First-principles data

compound, case, theory, remark, ⁷¹Ga quadrupolar coupling constant C_Q [MHz]
non-crystalline InGaZnO₄, "Ga atom (bonded to 4 O; 3.49 Å from the defect) at interstitial H (charge +1; as a hydroxyl; nearest metals Ga at 2.4 Å, Ga at 2.6 Å, In at 2.7 Å, In at 2.8 Å and In at 2.8 Å)", LAK on r²SCAN geometries, such values missed their lab check; a learned potential made the glass, 18.5